Ba5In4Te4S7 (Imm2) was studied in r2SCAN+rVV10, where its electron mass (along a) equals 0.15 m_e, its electron mass (along b) equals 0.37 m_e and its electron mass (along c) equals 0.44 m_e. Within r²SCAN, Al2MoO6 (P4_2/mnm) is found to have an electron mass (in the ab plane) of 2.0 m_e and an electron mass (along c) of 0.62 m_e. Within r2SCAN+rVV10, C26H22N4O6 (P-1) is found to have an electron mass (at 10° from a) of 8.2 m_e, an electron mass (at 13° from [1−1−1]) of 11 m_e and an electron mass (at 22° from [01−1]) of 13 m_e. Rb3AgNp2S6 (C2/m) was studied in r2SCAN+rVV10, where its electron mass (along b) equals 7.0 m_e and its electron mass (along a) equals 14 m_e. CaFeV(P2O7)2 (P1) was studied in r2SCAN+U, where its electron mass (at 8° from a) equals 20 m_e. Within r²SCAN, K2Sc2NpO6 (C2/m) is found to have an electron mass (along b) of 3.3 m_e, an electron mass (at 3° from a) of 5.5 m_e and an electron mass (at 3° from the normal to the ab plane) of 37 m_e. KMo(SO4)2 (P-3) was studied in r2SCAN+U, where its electron mass (in the ab plane) equals 6.3 m_e. Within r2SCAN+rVV10, RbLi2YBr6 (R3) is found to have an electron mass (in the ab plane) of 12 m_e and an electron mass (along c) of 6.0 m_e. Within r2SCAN+U, ZnNiGe2O6 (P21/c) is found to have an electron mass (at 24° from c) of 0.32 m_e, an electron mass (at 5° from [101]) of 0.34 m_e and an electron mass (along b) of 0.35 m_e. Within r²SCAN, TlPF6 (thallium hexafluorophosphate) (R-3m) is found to have an electron mass (in the ab plane) of 0.86 m_e and an electron mass (along c) of 1.0 m_e. Within r2SCAN+U, MnP2O7 (P21) is found to have an electron mass (along b) of 2.5 m_e and an electron mass (at 2° from a) of 4.2 m_e. Within r2SCAN+rVV10, Al2SbAs (P-4m2) is found to have an electron mass (in the ab plane) of 0.21 m_e and an electron mass (along c) of 0.26 m_e. Within r2SCAN+rVV10, Cs2NaTlCl4 (P2/m) is found to have an electron mass (along b) of 0.57 m_e, an electron mass (at 3° from the normal to the bc plane) of 0.77 m_e and an electron mass (at 3° from c) of 0.89 m_e. SnO (tin monoxide) (Cmce) was studied in r2SCAN+rVV10, where its electron mass (along a) equals 0.26 m_e, its electron mass (along b) equals 0.29 m_e and its electron mass (along c) equals 0.55 m_e. Within r2SCAN+U, NiPt(BO3)2 (R-3) is found to have an electron mass (in the ab plane) of 3.2 m_e and an electron mass (along c) of 3.7 m_e. Within r2SCAN+rVV10, Ge2P2S6 (Pc) is found to have an electron mass (at 2° from [10−1]) of 0.46 m_e, an electron mass (along b) of 1.3 m_e and an electron mass (at 21° from the normal to the bc plane) of 1.5 m_e. K2VBr5 (C2) was studied in r2SCAN+U+rVV10, where its electron mass (along b) equals 7.8 m_e. Rb2AuBr7 (I4/mmm) was studied in r2SCAN+rVV10, where its electron mass (in the ab plane) equals 0.22 m_e. Within r2SCAN+rVV10, Ba2MgS2Br2 (I4/mmm) is found to have an electron mass (in the ab plane) of 1.1 m_e and an electron mass (along c) of 0.48 m_e. CaCdAsH (R-3m) was studied in r²SCAN, where its electron mass (in the ab plane) equals 0.59 m_e and its electron mass (along c) equals 0.55 m_e. Rb3MoO3F3 (R3) was studied in r²SCAN, where its electron mass (in the ab plane) equals 4.2 m_e and its electron mass (along c) equals 6.4 m_e. Within r²SCAN, LiCm2RuO6 (P2_1/c) is found to have an electron mass (along b) of 1.5 m_e, an electron mass (at 4° from the normal to the ab plane) of 2.0 m_e and an electron mass (at 4° from a) of 2.6 m_e. C14H10Cl2N2 (P2_1/c) was studied in r2SCAN+rVV10, where its electron mass (at 30° from a) equals 4.2 m_e, its electron mass (along b) equals 5.1 m_e and its electron mass (at 15° from [101]) equals 7.9 m_e. CaGd2Te4 (P2/m) was studied in r2SCAN+rVV10, where its electron mass (along b) equals 0.29 m_e, its electron mass (along [101]) equals 0.31 m_e and its electron mass (along [10−1]) equals 2.5 m_e.